First-principles data

According to r2SCAN, BaIrGa2 (P63/mmc) has a ΔE_f of -0.6 eV atom⁻¹. At the PBEsol level, InSbTe2 (R-3m) shows a ΔE_f of -0.2 eV atom⁻¹. At the r2SCAN+D4 level, CdZn3S2Se2 (Cm) shows a ΔE_f of -0.9 eV atom⁻¹. At the r2SCAN level, Ag3TaSSe3 (R3m) shows a ΔE_f of -0.5 eV atom⁻¹.